DFT results

Calculations on Al2 O9 Rb2 V2 (P-1) with r2SCAN + SOC yield a valence-band spin splitting of 0.00 meV, a valence-band linear Rashba/Dresselhaus spin-splitting coefficient of 0.00 eV Å, a spin splitting Δ_CB of 0.00 meV and a k-linear conduction-band spin-splitting coefficient of 0.00 eV Å.
With r2SCAN + SOC, we obtain for SrIn2(P2O7)2 (C2/c) a valence-band spin splitting of 0.00 meV, a valence-band linear Rashba/Dresselhaus spin-splitting coefficient of 0.00 eV Å, a spin splitting Δ_CB of 0.00 meV and a k-linear conduction-band spin-splitting coefficient of 0.00 eV Å.
Calculations on Au1 Cl4 P1 (P2_1/c) with r2SCAN + SOC yield a valence-band spin splitting of 0.00 meV, a valence-band linear Rashba/Dresselhaus spin-splitting coefficient of 0.00 eV Å, a spin splitting Δ_CB of 0.00 meV and a k-linear conduction-band spin-splitting coefficient of 0.00 eV Å.
With r2SCAN + SOC, we obtain for Tl6Se2S (C2/m) a valence-band spin splitting of 0.00 meV, a valence-band linear Rashba/Dresselhaus spin-splitting coefficient of 0.00 eV Å, a spin splitting Δ_CB of 0.00 meV and a k-linear conduction-band spin-splitting coefficient of 0.00 eV Å.